Simulation summary

Sc₂H₂ClBr₃ [#156] was studied in RPA@r²SCAN, where its ΔE_f equals -1.62 eV atom⁻¹.

Cs₂AlH₅ [#123] was studied in optB88-vdW (remark: doubtful: it includes the strain energy of another functional's geometry), where its ΔE_f equals -0.35 eV atom⁻¹.